When substitutional cobalt on the hafnium site in ordered Hf0.5Zr0.5O2 in Pc (polar orthorhombic phase, Hf and Zr in alternate (001) planes, charge -3, spin 1, about C1 symmetry, nucleus: Co with 3 O at 2.02 to 2.09 Å, part of the defect and with the most spin) is calculated with HSE06 (remark: transition-metal guests' couplings missed their lab check; the orbital term is left out, and may be large), the ⁵⁹Co HFC principal value Aii of least magnitude is -173 MHz, the principal component of A(⁵⁹Co) with intermediate magnitude is -246 MHz, the ⁵⁹Co A-tensor principal component (largest in magnitude) is -252 MHz and the core spin-polarization correction to the ⁵⁹Co isotropic hyperfine parameter a_iso is -256 MHz.
We ran HSE06 on substitutional cobalt on the zirconium site in monoclinic ZrO2 in P21/c (charge -1, spin 2, about C1 symmetry, nucleus: Co with 5 O at 1.89 to 2.30 Å, part of the defect and with the most spin) (remark: transition-metal guests' couplings missed their lab check; the orbital term is left out, and may be large) and found that its ⁵⁹Co HFC principal value Aii of least magnitude is -72.9 MHz, its principal component of A(⁵⁹Co) with intermediate magnitude is -198 MHz, its ⁵⁹Co A-tensor principal component (largest in magnitude) is -223 MHz and its core spin-polarization correction to the ⁵⁹Co isotropic hyperfine parameter a_iso is -208 MHz.
We ran HSE06 on substitutional cobalt on the titanium site in anatase (TiO2) (charge -2, spin 3/2, about C2 symmetry, nucleus: Co with 6 O at 2.02 to 2.13 Å, part of the defect and with the most spin) (remark: transition-metal guests' couplings missed their lab check; the orbital term is left out, and may be large) and found that its ⁵⁹Co HFC principal value Aii of least magnitude is -113 MHz, its principal component of A(⁵⁹Co) with intermediate magnitude is -181 MHz, its ⁵⁹Co A-tensor principal component (largest in magnitude) is -205 MHz and its core spin-polarization correction to the ⁵⁹Co isotropic hyperfine parameter a_iso is -234 MHz.